First-principles data

ReRu [Pmma] by DFT-PBEsol → Allen–Dynes logarithmic average frequency 20.4 meV, λL (clean limit) 34 nm, clean-limit coherence length 363 nm, relative spread of the superconducting gap Δk across the Fermi surface 62 %, λ⟨ω²⟩ 235 meV²
MS2-lithium monoboride by DFT-PBEsol → Allen–Dynes logarithmic average frequency 44.4 meV, λL (clean limit) 55 nm, clean-limit coherence length 298 nm, relative spread of the superconducting gap Δk across the Fermi surface 202 %, λ⟨ω²⟩ 2161 meV²
SrRh3Ga2 [P6/mmm] by DFT-PBEsol → Allen–Dynes logarithmic average frequency 10.4 meV, λL (clean limit) 49 nm, clean-limit coherence length 188 nm, relative spread of the superconducting gap Δk across the Fermi surface 164 %, λ⟨ω²⟩ 106 meV²
CaGeHNi [P4/nmm] by DFT-PBEsol → Allen–Dynes logarithmic average frequency 12.6 meV, λL (clean limit) 52 nm, clean-limit coherence length 4990 nm, λ⟨ω²⟩ 201 meV²
InS2Ta [P-6m2] by DFT-PBEsol → Allen–Dynes logarithmic average frequency 10.6 meV, λL (clean limit) 68 nm, clean-limit coherence length 1379 nm, λ⟨ω²⟩ 176 meV²
AgMo6S8 Chevrel phase by DFT-PBEsol → Allen–Dynes logarithmic average frequency 17.5 meV, λL (clean limit) 153 nm, clean-limit coherence length 23 nm, relative spread of the superconducting gap Δk across the Fermi surface 23 %, λ⟨ω²⟩ 417 meV²